Calculations on the reaction C2H3O2* + H* → AcOH at a full inhibitor layer of acetic acid (bound by AcOH + OH* → C2H3O2* + H2O; 0.7 per nm²) on amorphous SiO₂ with a methylated surface, used as a model of SiOCH, having 2.8 Si-CH₃ and 1.4 OH per square nanometer (1.45 nm² of surface per supercell) with ωB97M-V//r²SCAN+rVV10 (remark: r2SCAN+rVV10 missed its lab check on layers' densities and losses; a lower path may exist; one patch of a glass that a learned potential made; the products lie above the transition state; the saddle may be that of another motion; the slab may have a lower form) yield an energy barrier of 0.89 eV.

With transition-state theory on ωB97M-V//PBE0-D3(BJ), we obtain for the gas-phase reaction Si(NMe2)3(OEt) → Si(NMe2)3(OH) + C2H4 (remark: not checked against measurements) a decadic logarithm of k∞ in s⁻¹ at a temperature of 200 °C of -16.3, a decadic logarithm of k∞ in s⁻¹ at a temperature of 300 °C of -11.0 and a decadic logarithm of k∞ in s⁻¹ at a temperature of 400 °C of -7.3.

With DFT-r2SCAN, we obtain for V_O in a-In-Zn-O (In:Zn = 1:5) (EF at CBM, ½O₂ as reference state, 150-atom structure no. 2) (remark: a learned potential made the glass; not checked against measurements; a lower path may be missing) a sum of the lowest formation energy and the long-range migration barrier, charge +2 of 2.91 eV.

With DD-r²SCAN, we obtain for aluminum-site technetium in wurtzite aluminum nitride (most favourable atomic arrangement for each defect charge) (remark: not checked against measurements) a relaxation volume (charge state +1, electron reservoir at the VBM) of 3.9 Å^3, a ΔV_rel (q = +1, EF = EC) of 10.9 Å^3, a ∂E^f/∂ε_biax, (001) plane, tensile ε > 0, q = +1, EF = VBM of -53 meV/%, a dE_f/dε for uniaxial stress ∥ [100] (ε > 0 in tension, q = +1, EF = E_VBM, min. over orientations) of -24 meV/% and a max ∂E_form/∂ε for [100] uniaxial stress, tension positive, maximum taken over orientations, charge state q = +1, εF = VBM of -8 meV/%.

With PW6B95-D3(BJ)//ωB97X-D3(BJ), we obtain for the gas-phase protolysis Ir(EtCp)(cod) + HCl → Ir(cod)Cl + EtCpH (EtCpH: 1-ethylcyclopentadiene, cod: 1,5-cyclooctadiene) (remark: the same calculation in ωB97M-V missed its lab check on transition metals' reaction enthalpies) a ΔH of reaction at 298 K of 105.3 kJ mol⁻¹.

Calculations on a beryllium substitutional in diamond cubic silicon (#227) (defects of charge -2 at 1×10²⁰ cm⁻³, 300 K, single-mode relaxation time approximation, no scattering by free electrons or holes) with HSE06 (partly with r²SCAN force constants) + T-matrix and Boltzmann transport (remark: the same calculation in r2SCAN missed its lab check on dopants that give free carriers) yield a frequency below which phonons carry 50% of the heat of 2.3 THz and a phonon mean free path (MFP) at which cumulative κ reaches 50% of the total of 810 nm.

With a collision-limit estimate on r²SCAN-D4//PBE0-D3(BJ), we obtain for the gas-phase reaction Ta(NMe2)4 → Ta(NMe2)3 + NMe2 (remark: not checked against measurements) an upper limit of log10 k∞ (k∞ in s⁻¹) at 200 °C of -17.2, an upper limit of log10 k∞ (k∞ in s⁻¹) at 300 °C of -10.8 and an upper limit of log10 k∞ (k∞ in s⁻¹) at 400 °C of -6.4.

With HSE06 on r²SCAN geometries, we obtain for an O atom (bonded to 3 In; to 4 In without the defect; 3.81 Å from the defect) at interstitial H (charge -1; as a hydroxyl; nearest metals In at 2.6 Å, In at 2.6 Å, Zn at 2.7 Å, In at 2.7 Å and Zn at 2.7 Å) in amorphous In-Zn oxide (In:Zn = 1:1) (remark: such values missed their lab check; a learned potential made the glass; the structure isn't a minimum in HSE06; it may ionize in a larger cell; metals trap two of the electrons, and in HSE06 such forms are almost never as stable as charge +1; includes a lasting rearrangement of the glass) a ¹⁷O quadrupole coupling C_Q (eQV_zz/h) of 2.40 MHz.

Calculations on Si on Hf's site next to interstitial Li in monoclinic HfO2 (P21/c) (charge -1, C1 symmetry) with DFT-r2SCAN yield an average distance between the defect Si atom and 2 neighboring O atoms of 1.703 angstrom, an average distance between the defect Li atom and 2 neighboring O atoms of 1.947 angstrom and a total spin magnetic moment of 0 Bohr magnetons.

Calculations on C₂H₅_ads → C₂H₄_ads + H_ads on silicon-terminated tetragonal MoSi₂(112) with harmonic transition-state theory on optB88-vdW//rev-vdW-DF2 (remark: the same calculation in rev-vdW-DF2 missed its lab check on barriers) yield a log10 of the forward rate constant in s⁻¹ at 200 °C of -5.2, a log10 of the forward rate constant in s⁻¹ at 300 °C of -2.0, a log10 of the forward rate constant in s⁻¹ at 400 °C of 0.3 and a base-10 logarithm of the per-site reverse rate constant in s⁻¹ at 300 °C and unit coverages of 0.8.

Calculations on Be-doped rock-salt MgO (2 Be replacing Mg in 16 formula units) (single SQS, (111) film under -1% biaxial strain, space group P1, pseudocubic axes a ≤ b ≤ c) with DFT-PBEsol (remark: the same calculation in r2SCAN+rVV10 missed its lab check; r2SCAN+rVV10 missed a lab check of how strain shifts anatase's soft mode) yield an ω_soft (E ∥ a) of 455 1/cm, a soft TO mode frequency for E ∥ b of 454 1/cm, a polar soft-mode frequency ωSM along c of 381 1/cm, a fraction of the a-axis ionic permittivity due to the soft mode of 0.18, a soft-mode fraction of the ionic dielectric tensor component ε_ion,bb of 0.21 and a soft-mode dielectric strength normalised to the sum over all polar phonons (E ∥ c) of 0.16.

With r²SCAN+rVV10//PBE0-D3(BJ), we obtain for the gas-phase reaction Nb(N(CH3)2)5 → Nb(CH3NCH2)(N(CH3)2)3 + HN(CH3)2 (remark: not checked against measurements) a molar reaction enthalpy at 298 K of 86.2 kJ mol⁻¹.